DFT results

## francium rubidium antimonide FrRbSb3 (Fmmm), neutral antisite Fr on the Rb sublattice (Fr_Rb), 30-atom supercell, referenced to the pure elements
r²SCAN results
formation energy: 0.1 eV